According to DFT-r2SCAN, Ti8Mo2Rh (C2/m) has a volume-normalized absorption cross section of a small nanosphere in water (400–700 nm) of 12 μm²/μm³ and a volume-normalized absorption cross section of a small nanosphere in water (700–1350 nm) of 4.0 μm²/μm³.

According to DFT-r2SCAN, NiCuZnAl (F-43m) has a volume-normalized absorption cross section of a small nanosphere in water (400–700 nm) of 21 μm²/μm³ and a volume-normalized absorption cross section of a small nanosphere in water (700–1350 nm) of 4.1 μm²/μm³.